Simulation summary

Q: What does HSE06 ΔSCF give for an O atom (bonded to 1 H at 0.97 Å, 1 Ga at 1.95 Å, 1 Hf at 2.25 Å and 1 In at 2.29 Å; bonded to the added H; 2.0 Å into the amorphous InGa3Zn2O8 from the interface) at a Ga vacancy with added 3 H (charge 0; 2.5 Å into the amorphous InGa3Zn2O8 from the interface) in a stack of amorphous HfO<sub>2</sub> on an amorphous InGa<sub>3</sub>Zn<sub>2</sub>O<sub>8</sub> substrate (remark: atoms' shifts narrowly missed their lab check; one small model of the interface)?
A: The O 1s CLS vs. mean BE inside defect-free a-InGa<sub>3</sub>Zn<sub>2</sub>O<sub>8</sub> is 1.13 eV.